DFT results

According to r2SCAN + T-matrix and Boltzmann transport, a substitutional Ta impurity at the In site (TaIn) in wurtzite indium nitride (+2 charge state, 1 × 10²⁰ defects per cm³, excluding phonon scattering by free carriers) (remark: this method missed its lab check on dopants that give free carriers; the defect's scattering is probably a little low) has a mean phonon-defect scattering rate at 0.5 THz (force-constant perturbation only) of 0.0075 ns⁻¹, a mean phonon-defect scattering rate at 1 THz (force-constant perturbation only) of 0.14 ns⁻¹, a mean phonon-defect scattering rate at 1.5 THz (force-constant perturbation only) of 0.89 ns⁻¹, a mean phonon-defect scattering rate at 2 THz (force-constant perturbation only) of 3.5 ns⁻¹, a mean phonon-defect scattering rate at 3 THz (force-constant perturbation only) of 27 ns⁻¹ and a mean phonon-defect scattering rate at 4 THz (force-constant perturbation only) of 48 ns⁻¹.

According to HSE06 (partly with r2SCAN force constants) + T-matrix and Boltzmann transport, W on Ga's site in α-Ga2O3 (R-3c) (charge +3, no free-carrier scattering, 1e20 defects/cm³) (remark: the same calculation in r2SCAN missed its lab check on dopants that give free carriers; the defect's scattering is probably a little low) has a mean phonon-defect scattering rate at 1.5 THz (force-constant perturbation only) of 4.5 ns⁻¹, a mean phonon-defect scattering rate at 2 THz (force-constant perturbation only) of 19 ns⁻¹, a mean phonon-defect scattering rate at 3 THz (force-constant perturbation only) of 140 ns⁻¹, a mean phonon-defect scattering rate at 4 THz (force-constant perturbation only) of 120 ns⁻¹, a mean phonon-defect scattering rate at 6 THz (force-constant perturbation only) of 120 ns⁻¹ and a mean phonon-defect scattering rate at 8 THz (force-constant perturbation only) of 150 ns⁻¹.

At the HSE06 (partly with r2SCAN force constants) + T-matrix and Boltzmann transport level, interstitial Na (Naᵢ) in diamond (carbon) (-1 charge state, 1 × 10²⁰ defects per cm³, excluding phonon scattering by free carriers) (remark: the same calculation in r2SCAN missed its lab check on dopants that give free carriers; from a small supercell, whose images affect the defect strongly) shows a mean phonon-defect scattering rate at 4 THz (force-constant perturbation only) of 1.0 ns⁻¹, a mean phonon-defect scattering rate at 6 THz (force-constant perturbation only) of 6.4 ns⁻¹, a mean phonon-defect scattering rate at 8 THz (force-constant perturbation only) of 27 ns⁻¹, a mean phonon-defect scattering rate at 12 THz (force-constant perturbation only) of 190 ns⁻¹, a mean phonon-defect scattering rate at 16 THz (force-constant perturbation only) of 200 ns⁻¹ and a mean phonon-defect scattering rate at 24 THz (force-constant perturbation only) of 210 ns⁻¹.

At the r2SCAN + T-matrix and Boltzmann transport level, Cr on Al's site in zinc-blende AlAs (F-43m) (charge -1, 4 unpaired electrons, no free-carrier scattering, 1e20 defects/cm³) (remark: this method missed its lab check on dopants that give free carriers; the defect's scattering is probably a little low; leaves out scattering by the defect's spin or reorientation) shows a mean phonon-defect scattering rate at 0.5 THz (force-constant perturbation only) of 0.40 ns⁻¹, a mean phonon-defect scattering rate at 1 THz (force-constant perturbation only) of 14 ns⁻¹, a mean phonon-defect scattering rate at 1.5 THz (force-constant perturbation only) of 200 ns⁻¹, a mean phonon-defect scattering rate at 2 THz (force-constant perturbation only) of 180 ns⁻¹, a mean phonon-defect scattering rate at 3 THz (force-constant perturbation only) of 80 ns⁻¹ and a mean phonon-defect scattering rate at 4 THz (force-constant perturbation only) of 66 ns⁻¹.